DFT results

Task: estimate the r2SCAN meta-GGA result for the gallium-nitrogen pair (GaZn–NO) in ZnO (charge 0) (remark: such values missed their lab check, which had only other elements).
Answer: initial-state Zn 2p binding-energy shift from the perfect crystal (mean over 3 atoms 2.4 Å from the defect's centre) -0.15 eV, initial-state Zn 2p binding-energy shift from the perfect crystal (one atom 3.0 Å from the defect's centre) 0.11 eV, initial-state Zn 2p binding-energy shift from the perfect crystal (mean over 4 atoms 3.4 Å from the defect's centre) 0.16 eV, initial-state Zn 2p binding-energy shift from the perfect crystal (mean over 2 atoms 3.8 Å from the defect's centre) 0.15 eV and initial-state Zn 2p binding-energy shift from the perfect crystal (one atom 4.1 Å from the defect's centre) 0.15 eV